r2SCAN+rVV10 predicts that the ligand transfer O* + CF4 → O-CF3* + F*, which hands F to a top Hf atom (originally bonded to 6 O) on bare monoclinic HfO2(-111) (1.31 nm² cell) has a length of the new F-Hf bond in the product of 1.92 Å and a length of the new C-O bond in the product of 1.32 Å.